DFT results

r2SCAN+D3(BJ) predicts that rhombohedral PbSnI₆ [R3, rhombohedral] (-2.4% strain along [11-20], no Poisson relaxation) has a mean electron effective mass of 0.80 m_e. LDA gives rhombohedral ScZnAlO₄ [R3m, rhombohedral] (+1.5% isotropic strain within the (0001) plane) a mean electron effective mass of 0.41 m_e. r²SCAN gives Al4As3Sb [Cm] a mean electron effective mass of 0.23 m_e. GGA-PBE gives NaLi2F3 [I4/mmm] (-2% uniaxial strain along [001]) a mean electron effective mass of 0.71 m_e.